At the r2SCAN+D3(BJ) level, Ga4P3As (No. 8) (remark: doubtful) shows a conduction-band effective mass of 0.28 m_0.
According to PBE, ZnSiN2 (No. 156) (+1.5% (0001) biaxial strain) has a strain energy Es of 5.446 meV atom⁻¹ and an average in-plane stress (tensile positive) of 5.405 GPa.
At the PBEsol level, BaPtAl (P-6m2) (on the lattice of BaPtSb) shows a density of states within about 0.2 eV of the Fermi energy of 0.745 states/eV per atom and a Fermi-surface average of vF of 4.385 10⁵ m/s.
At the PBEsol level, Ni4SiGe3 (No. 6) shows a minimum first-shell distance around Si of 2.258 Å and a longest Si bond length in the first coordination shell of 2.426 Å.